DFT results

With rMS-RPBEl, we obtain for BaSbO3 (R-3, #148) an E_form of -1.90 eV atom⁻¹.